formula & symmetry & case & theory & computed VBM–CBM gap [eV] \\
\hline
(100)-oriented monoclinic Ge2 Pt1 Zr2 surface & C2/m & 8.9 Å thick layer & SOGGA & 0.0 \\